At the vdW-DF-cx level, Cl at the S position (site 3 of 3) in PtS₃SeZr in P3m1 (1/12 substitution) (remark: doubtful) shows a total magnetic moment per cell of 0.331 μB and a maximum site-projected spin moment of 0.063 μB. At the PBEsol level, Te substituting for S in CdHg2S2Se in Cmc21 (1 in 12) shows a calculated electronic gap between occupied and empty levels of 0.000 eV. At the optB88-vdW level, the (110) surface of HfAlC2 in P4/mmm (13.5 Å film) (remark: doubtful: it includes the strain energy of another functional's geometry) shows a specific surface energy of 1.58 J m-2. At the r²SCAN level, Ba2In in Pnma shows an a-axis length of 8.139 Å, a lattice constant b of 5.939 Å, a lattice constant c of 10.98 Å, a density of 4.873 g cm⁻³, an average distance from each atom to its closest neighbor of 3.595 Å and a shortest interatomic distance of 3.552 Å. At the RPA@r2SCAN level, CoInMg₃ in P4/mmm (remark: doubtful: the cell and its end members may not have kept one structure) shows a mixing energy relative to CoIn₄ and CoMg₄ in the Pm3̄m structure of -53.94 meV atom⁻¹. According to PBEsol, N at the O position in Cs₂GaLi₃O₄ in Ibam (1/16 substitution) has a total magnetic moment per cell of 1 μB and a maximum site-projected spin moment of 0.617 μB. According to PBEsol, a Br₆CrCs₂K(110) slab in Fm3̄m (slab thickness = 11.8 Å) has an E_vac − E_CBM of 4.29 eV. At the HISS level, a Bi₂Ga₂Sn(101) slab in I4/mmm (slab thickness = 3.7 Å) shows a calculated band-gap energy of 0.00 eV. At the rev-vdW-DF2 level, Sr4Te3Se5 in P1 (remark: doubtful: the gap is so narrow that the bands may be inverted) shows an orientationally averaged effective hole mass (harmonic average) of 1.028 m_e. According to r²SCAN, Cd at the Al position in chalcopyrite AgAlSe₂ (1/10 substitution) has an a-axis length of 6.003 Å, a lattice constant c of 11.06 Å, an average nearest-neighbor distance at the 4-coordinate dopant site of 2.622 Å and a relative change in volume per atom of 1.189 %. At the r2SCAN+D3(BJ) level, a neutral Ca vacancy defect in Ca₂O₄Pt in Cmmm (28-atom simulation cell, with respect to the elemental phases) shows a formation energy E_f of 8.40 eV. According to PBEsol, Na at the Rh position in NbRh in P4/mmm (1/16 substitution) has a density of states within about 0.4 eV of the Fermi energy of 0.822 states/eV per atom. According to PBEsol, a Ba₂BiCu₂S₅(010) slab in C2/m (slab thickness = 8.1 Å) has a WF of 4.57 eV. At the r²SCAN level, neutral antisite Al on the Hf sublattice in Al₃Hf₂Ti₂ in Cmmm (28-atom simulation cell, with respect to the elemental phases) shows a formation energy E_f of 0.79 eV. According to r2SCAN+D3(BJ)-ATM, Sn at the Ga position (site 2 of 6) in a sheet of Ga₆SeTe₅ (1/18 substitution) (remark: doubtful) has a WF of 4.17 eV. According to HSE06, Ta3W2Mo3 in Immm has a calculated band-gap energy of 0.00 eV.